DFT (r2SCAN) gives an extra Ir atom in amorphous Ga2O3 (charge 0, mean over cells) (remark: a learned potential made the glass; charge or spin leaves the guest in some cells) a Q_Bader(Ir) at the initial minimum of the migration path of 0.55 e, an initial-state total magnetic moment for migration of 1 Bohr magnetons, a first-neighbor distance of Ir at the starting point of the migration path of 1.94 Å and an initial-state strain energy of the glass matrix for migration of 5.30 eV.
DFT (r2SCAN) gives iridium interstitial in amorphous MgSiO3 (charge 0 e, most stable site in each amorphous cell, cell-averaged) (remark: a learned potential made the glass) a Bader charge of Ir of -0.29 e and a total magnetization of 1 Bohr magnetons.
DFT (r2SCAN) gives iridium interstitial in amorphous Si2N2O (charge -1 e, most stable site in each amorphous cell, cell-averaged) (remark: a learned potential made the glass; the guest binds to a flaw of the glass in some cells) a Bader charge of Ir of -0.83 e and a total magnetization of 0.0 Bohr magnetons.
r2SCAN on r2SCAN+rVV10 geometries predicts that a surface Ir atom (bonded to 9 Ir, and to Si of the adsorbate; 1.2 Å below the adsorbate-free surface's top heavy atom) beside intact adsorbed SiCl2 on Ir(111) with one fcc-bound O atom per four top-layer Ir atoms (2×2 periodicity) (at a coverage of 0.98/nm²) (remark: a bond of the surface opens) has a ground-state QTAIM charge of Ir of -0.56 e and a Bader charge on core-ionised Ir, counting the hole's positive charge of -0.67 e.